Task: estimate the harmonic transition-state theory on optB88-vdW//rev-vdW-DF2 result for surface Al(CH₃)₂Cl splitting into Al(CH₃)Cl and CH₃, all adsorbed, on Al/Ir-terminated IrAl(110) precovered with 2.9 PF₃ per nm² (surface cell area 1.02 nm²) (remark: the same calculation in rev-vdW-DF2 missed its lab check on clean surfaces' barriers; the saddle has no imaginary mode on a rigid slab; may be too fast, as any rise to the separated fragments isn't counted).
Answer: log10(s_r) at 300 °C, with s_r the reactive sticking coefficient without blocking by the layer 0.0

Q: What does harmonic transition-state theory on r2SCAN+rVV10//rev-vdW-DF2 give for dissociation of adsorbed H₂ into 2 adsorbed H on Rh(211) precovered with 2.2 hexafluoroacetylacetonate per nm² (1.78 nm² cell, hfac: hexafluoroacetylacetonate) (remark: the same calculation in rev-vdW-DF2 missed its lab check on clean surfaces' barriers; the search may have missed a lower arrangement of the layer; any barrier to entering the layer is left out; the slab's lower magnetic state isn't used)?
A: The log10(s_r) at 300 °C, with s_r the reactive sticking coefficient without blocking by the layer is 0.0.

Q: What does harmonic transition-state theory on optB88-vdW//rev-vdW-DF2 give for SiH₄* → SiH₃* + H* on Cl-precovered, Si-terminated NbSi₂(101̄2) (9.1 Cl/nm²) (surface cell area 1.53 nm²) (remark: the same calculation in rev-vdW-DF2 missed its lab check on clean surfaces' barriers; the layer has a lower arrangement that the search missed; the surface itself rearranges; the layer rearranges into a higher form than its reference, and a lower one may exist; the search may have missed a lower arrangement of the layer; may include a further rebuilding of the surface; the barrier may be far too high, as the top wasn't joined to the reactant; any barrier to entering the layer is left out; no saddle, as the path falls straight to the products)?
A: The log10(s_r) at 300 °C, with s_r the reactive sticking coefficient without blocking by the layer is -6.8.

Q: What does harmonic transition-state theory on optB88-vdW//rev-vdW-DF2 give for MoOCl₃(ads) → MoOCl₂(ads) + Cl(ads) on Mo(110) at a Cl precoverage of 8.0 nm⁻² (surface cell area 1.12 nm²) (remark: the same calculation in rev-vdW-DF2 missed its lab check on clean surfaces' barriers; the barrier may be too high, as the path starts above the reactants' lowest state; may be too fast, as any rise to the separated fragments isn't counted)?
A: The log10(s_r) at 300 °C, with s_r the reactive sticking coefficient without blocking by the layer is -7.9.

Q: What does harmonic transition-state theory on rev-vdW-DF2 give for the reaction Si3H8* → SiH3SiHSiH3* + H* on Si-terminated IrSi(011) (axes b < a < c) precovered with 8.9 Cl per nm² (1.57 nm² cell) (remark: this method missed its lab check on clean surfaces' barriers; any barrier to entering the layer is left out)?
A: The log10(s_r) at 300 °C, with s_r the reactive sticking coefficient without blocking by the layer is -8.7.

Task: estimate the harmonic transition-state theory on RPBE//rev-vdW-DF2 result for the dissociation SiHCl₃* → SiHCl₂* + Cl* on the mixed Ni/Si-terminated NiSi(111) surface precovered with 1.9 dmap per nm² (1.54 nm² cell, dmap: 1-dimethylamino-2-propoxide) (remark: the layer has a lower arrangement that the search missed; any barrier to entering the layer is left out; the saddle is mainly another motion than the bond's breaking).
Answer: log10(s_r) at 300 °C, with s_r the reactive sticking coefficient without blocking by the layer -16.6

Q: What does harmonic transition-state theory on RPBE//rev-vdW-DF2 give for the dissociation of TaI₅* into TaI₄* and I* on the Si-terminated TaSi₂(101̄2) surface precovered with 11.8 Si atoms/nm² (surface cell area 1.53 nm²) (remark: the saddle has no imaginary mode on a rigid slab; may be too fast, as any rise to the separated fragments isn't counted)?
A: The base-10 logarithm of the reactive sticking coefficient at 300 °C is -5.6.

Task: estimate the harmonic transition-state theory on r2SCAN+rVV10//rev-vdW-DF2 result for the elementary step AlCl₃* → AlCl₂* + Cl* over Al/Sc-terminated Al₃Sc(111) with 16.4 Al adatoms per nm² (surface cell area 1.16 nm²) (remark: the same calculation in rev-vdW-DF2 missed its lab check on clean surfaces' barriers; the surface itself rearranges; may be too fast, as any rise to the separated fragments isn't counted; further bonds break past the saddle).
Answer: base-10 logarithm of the reactive sticking coefficient at 300 °C 0.0

Task: estimate the harmonic transition-state theory on RPBE//rev-vdW-DF2 result for the reaction Ni(iPr-amd)2* → Ni(iPr-amd)* + iPr-amd* on Al/Ni-terminated NiAl(110) precovered with 2.4 CH3 per nm² (1.64 nm² cell, iPr-amd: N,N'-diisopropylacetamidinate) (remark: any barrier to entering the layer is left out; only an estimate, as no saddle converged; may be too fast, as any rise to the separated fragments isn't counted).
Answer: log10(s_r) at 300 °C, with s_r the reactive sticking coefficient without blocking by the layer -25.8

Task: estimate the harmonic transition-state theory on r2SCAN+rVV10//rev-vdW-DF2 result for the reaction HCOOH* → HCO* + OH* on Ir(111) precovered with 1.9 hfac per nm² (1.61 nm² cell, hfac: hexafluoroacetylacetonate) (remark: the same calculation in rev-vdW-DF2 missed its lab check on clean surfaces' barriers; any barrier to entering the layer is left out).
Answer: log10(s_r) at 300 °C, with s_r the reactive sticking coefficient without blocking by the layer -0.1

Q: What does harmonic transition-state theory on RPBE//rev-vdW-DF2 give for the dissociation of adsorbed Si₂H₆ into adsorbed SiH₃SiH₂ and adsorbed H on the Si-terminated (111) surface of CoSi₂ precovered with 3.4 ethylcyclopentadienyl (EtCp) per nm² (surface cell area 1.49 nm²) (remark: the layer has a lower arrangement that the search missed; the barrier may be too high, as the path starts above the reactants' lowest state; a lower path may have been missed)?
A: The log10(s_r) at 300 °C, with s_r the reactive sticking coefficient without blocking by the layer is -31.8.

Q: What does harmonic transition-state theory on r2SCAN+rVV10//rev-vdW-DF2 give for the reaction Ru(cymene)(tmm)* → Ru(cymene)* + tmm* on Ru(0001) precovered with 7.5 CO per nm² (1.59 nm² cell, cymene: p-cymene, tmm: trimethylenemethane) (remark: the same calculation in rev-vdW-DF2 missed its lab check on clean surfaces' barriers; the path may rise further; any barrier to entering the layer is left out; only an estimate, as no saddle converged; may be too fast, as any rise to the separated fragments isn't counted)?
A: The log10(s_r) at 300 °C, with s_r the reactive sticking coefficient without blocking by the layer is 0.0.

Task: estimate the harmonic transition-state theory on rev-vdW-DF2 result for MoOCl₄* → MoOCl₃* + Cl* on O-precovered, Si-terminated Mo₃Si(110) (14.8 O/nm²) (surface cell area 1.35 nm²) (remark: this method missed its lab check on clean surfaces' barriers; the layer has a lower arrangement that the search missed; the surface itself rearranges; the layer rearranges into a higher form than its reference, and a lower one may exist; any barrier to entering the layer is left out; may be too fast, as any rise to the separated fragments isn't counted).
Answer: log10(s_r) at 300 °C, with s_r the reactive sticking coefficient without blocking by the layer -6.3

Q: What does harmonic transition-state theory on RPBE//rev-vdW-DF2 give for the transfer of one chlorine atom from CoCl₂* to the surface, leaving CoCl*, on Al/Co-terminated CoAl(110) with Co preadsorbed at an areal density of 17.6 nm⁻² (surface cell area 0.91 nm²) (remark: the barrier may be too high, as the path starts above the reactants' lowest state; may include the slab's own magnetism)?
A: The base-10 logarithm of the reactive sticking coefficient at 300 °C is 0.0.

Task: estimate the harmonic transition-state theory on RPBE//rev-vdW-DF2 result for the reaction Ti(N(CH3)2)2Cl2* → Ti(N(CH3)2)Cl2* + N(CH3)2* on Al-terminated γ-TiAl(110) precovered with 17.5 Al per nm² (surface cell area 1.37 nm²) (remark: may be too fast, as any rise to the separated fragments isn't counted).
Answer: base-10 logarithm of the reactive sticking coefficient at 300 °C -14.5

Q: What does harmonic transition-state theory on optB88-vdW//rev-vdW-DF2 give for W(CH₃)₆(ads) → W(CH₂)(CH₃)₅(ads) + H(ads) on tetragonal WSi₂(112) (Si termination, Si precoverage 14.5 nm⁻²) (surface cell area 1.24 nm²) (remark: the same calculation in rev-vdW-DF2 missed its lab check on clean surfaces' barriers; the search may have missed a lower arrangement of the layer; a lower path, on which other bonds change too, may exist; the barrier may be too low, as DFT didn't follow the whole path; may be too fast, as any rise to the separated fragments isn't counted)?
A: The base-10 logarithm of the reactive sticking coefficient at 300 °C is -13.3.

Task: estimate the harmonic transition-state theory on RPBE//rev-vdW-DF2 result for the reaction Ti(N(CH3)2)3(Cp)* → Ti(N(CH3)2)3* + (Cp)* on Si-terminated C54-TiSi2(111) precovered with 17.6 Ti per nm² (surface cell area 1.82 nm²) (remark: the program warned about an electronic state; may be too fast, as any rise to the separated fragments isn't counted).
Answer: base-10 logarithm of the reactive sticking coefficient at 300 °C 0.0

Q: What does harmonic transition-state theory on optB88-vdW//rev-vdW-DF2 give for the reaction Al(C2H5)2(Cp)* → Al(C2H5)(Cp)* + C2H5* on Al/Ru-terminated RuAl(110) (remark: the same calculation in rev-vdW-DF2 missed its lab check on barriers)?
A: The base-10 logarithm of the reactive sticking coefficient at 300 °C is 0.0.

Q: What does harmonic transition-state theory on r2SCAN+rVV10//rev-vdW-DF2 give for the reaction SiHCl3* → SiCl3* + H* on Co/Si-terminated CoSi(100) precovered with 20.5 Co per nm² (1.17 nm² cell) (remark: the same calculation in rev-vdW-DF2 missed its lab check on clean surfaces' barriers; the energy of spin polarization is rev-vdW-DF2's; the path may rise further; only an estimate, as no saddle converged; the slab's lower magnetic state isn't used; may be too fast, as any rise to the separated fragments isn't counted; further bonds break past the saddle)?
A: The base-10 logarithm of the reactive sticking coefficient at 300 °C is 0.0.

Task: estimate the harmonic transition-state theory on r2SCAN+rVV10//rev-vdW-DF2 result for the reaction SiH3CH3* → CH3* + SiH3* on Si-terminated tetragonal MoSi2(112) precovered with 16.9 Si per nm² (1.24 nm² cell) (remark: the same calculation in rev-vdW-DF2 missed its lab check on clean surfaces' barriers; the layer has a lower arrangement that the search missed; the surface itself rearranges; counts from the reactant's rearranged layer; the top may be too high, as its layer is in a higher form than the reactant's).
Answer: base-10 logarithm of the reactive sticking coefficient at 300 °C -13.2

Task: estimate the harmonic transition-state theory on rev-vdW-DF2 result for NiCl₂* → NiCl* + Cl* on H-precovered, Si-terminated NiSi₂(111) (7.8 H/nm²) (surface cell area 1.15 nm²) (remark: this method missed its lab check on clean surfaces' barriers; the layer rearranges into a higher form than its reference, and a lower one may exist).
Answer: log10(s_r) at 300 °C, with s_r the reactive sticking coefficient without blocking by the layer 0.0

Task: estimate the harmonic transition-state theory on rev-vdW-DF2 result for the reaction Cu(hfac)2* → Cu(CF3C(O)CC(CF3)O)(hfac)* + H* on Al-terminated θ-CuAl2(001) precovered with 2.7 C2H5 per nm² (1.83 nm² cell, hfac: hexafluoroacetylacetonate) (remark: this method missed its lab check on clean surfaces' barriers; the surface itself rearranges; a lower path, on which other bonds change too, may exist; may be too fast, as any rise to the separated fragments isn't counted; further bonds break past the saddle).
Answer: log10(s_r) at 300 °C, with s_r the reactive sticking coefficient without blocking by the layer 0.0

Task: estimate the harmonic transition-state theory on optB88-vdW//rev-vdW-DF2 result for the reaction I2* → 2 I* on Si-terminated MnP-type RhSi(011) (axes b < a < c) precovered with 8.8 Cl per nm² (surface cell area 1.58 nm²) (remark: the same calculation in rev-vdW-DF2 missed its lab check on clean surfaces' barriers; the saddle has no imaginary mode on a rigid slab; any barrier to entering the layer is left out).
Answer: log10(s_r) at 300 °C, with s_r the reactive sticking coefficient without blocking by the layer -3.1

Q: What does harmonic transition-state theory on r2SCAN+rVV10//rev-vdW-DF2 give for cleavage of SiH₂I₂* into SiH₂I* and I* on CsCl-structured RuSi(110) with Ru/Si termination and 12.3 preadsorbed O per nm² (surface cell area 0.97 nm²) (remark: the same calculation in rev-vdW-DF2 missed its lab check on clean surfaces' barriers; the layer has a lower arrangement that the search missed; the surface itself rearranges; counts from the reactant's rearranged layer; the search may have missed a lower arrangement of the layer; may include a further rebuilding of the surface)?
A: The log10(s_r) at 300 °C, with s_r the reactive sticking coefficient without blocking by the layer is -11.0.